DFT results

PBEsol predicts that Mg2InN [R-3m] (remark: doubtful) has a Drude plasma energy ħω_p along the c axis of 2.197 eV and a c-axis resistivity–mean free path product of 47.63 10⁻¹⁶ Ω m².

r2SCAN gives Ti₄MoAl [P4/mmm, tetragonal] (fixed V₄MoAl cell) (remark: doubtful) a Drude plasma energy ħω_p along the c axis of 2.030 eV.